crystal, symmetry, method, result
Cs3SrMn2F9, P-3m1, r2SCAN+U, volume 17.8 Å³ per atom
Ba3MnMo2O9, C2, r2SCAN+U shifted to the HSE06 gap, RI at 589 nm (vibration direction 30° from a) 2.01; refractive index along the b axis at 589 nm 2.06; n at 589 nm along the indicatrix axis 30° from the crystallographic c axis 2.21
Ca3Mg2Al4, C2/m, r²SCAN, magnesium electric field gradient (Vzz) 2.32 ×10²¹ V/m²; EFG asymmetry parameter η at the Mg site 0.12; Mg quadrupolar coupling constant CQ (absolute value) 11.2 MHz; highest zero-field quadrupole resonance frequency of the Mg nuclei 3.34 MHz
Fe2Sn(PO4)3, R-3c, r2SCAN+U, effective mass of electrons 2.70 m₀
Ba2Ag2CuZnF14, C2/c, r²SCAN, formation energy per atom -2.41 eV per atom
Sc4RhPd2Au, R-3m, r²SCAN, dNN(Sc–Pd) 2.76 Å; dNN(Sc–Rh) 2.78 Å; dNN(Sc–Au) 2.88 Å
Hf2Pd2Au2InAl, P-4m2, r²SCAN, In quadrupolar coupling constant CQ (absolute value) 36.9 MHz; highest zero-field quadrupole resonance frequency of the In nuclei 6.15 MHz; aluminum electric field gradient (Vzz) 0.53 ×10²¹ V/m²; EFG asymmetry parameter η at the Al site 0.00; Al quadrupolar coupling constant CQ (absolute value) 1.88 MHz; highest zero-field quadrupole resonance frequency of the Al nuclei 0.564 MHz
Ca2ZrTiN4, P2/m, r²SCAN, compression modulus 182 GPa